DFT results

| formula | symmetry | system | method | remark | formation energy [eV per atom] |
|---|---|---|---|---|---|
| orthorhombic Ti6InSn | Pmm2, #25 | superlattice with a 1 + 1 repeat | DFT-LDA | doubtful: it includes the strain energy of another functional's geometry | -0.25 |